DFT (r2SCAN) predicts that the yttrium indium oxide YIn<sub>3</sub>O<sub>3</sub> (space group Cmc2<sub>1</sub>, no. 36) has a ΔH<sub>f</sub> of -2.0 eV/atom.
DFT (r2SCAN) gives MnCo3Ni4Ge4 (space group P-3m1) a shear modulus μ of 64 GPa and an E-modulus of 171 GPa.
HSE06+D3 gives the zinc tin antimonide ZnSn<sub>2</sub>Sb<sub>2</sub> (space group I4<sub>1</sub>/amd, no. 141) a net magnetization of 0.0 Bohr magnetons per atom.
DFT (r2SCAN) gives the tungsten germanide W<sub>4</sub>Ge<sub>3</sub> (space group P4/mmm, no. 123) a density of 14.81 g/cm^3, a formation energy with respect to competing phases of 97 meV per atom, a crystal binding energy relative to isolated atoms of 6.12 eV/atom and a total DOS at the Fermi energy of 0.28 per eV per atom.
DFT (r2SCAN) predicts that BF<sub>8</sub>Ta (space group P2<sub>1</sub>2<sub>1</sub>2<sub>1</sub>, no. 19) has a ΔH<sub>f</sub> of -3.3 eV/atom.
DFT (r2SCAN) predicts that the copper ruthenium oxide Cu<sub>2</sub>RuO<sub>5</sub> (space group Immm, no. 71) has a maximum local magnetic moment of 0.55 Bohr magnetons, a μ<sub>0M</sub> of 0.00 T, a magnitude of the spin polarization at the Fermi level of 0.00 % and a magnetic energy difference ΔE = E<sub>other</sub> − E<sub>FM</sub> (lowest-energy other order) of -12 meV per magnetic atom.
r2SCAN+U gives the calcium silver vanadium oxide CaAg<sub>3</sub>VO<sub>4</sub> (space group P-1, no. 2) (spin-paired calculation) a density of 6.28 g/cm^3 and a total DOS at the Fermi energy of 0.059 per eV per atom.
DFT (r2SCAN) gives the zinc molybdenum oxide Zn<sub>3</sub>MoO<sub>6</sub> (space group C2, no. 5) a shear modulus μ of 28 GPa and an E-modulus of 79 GPa.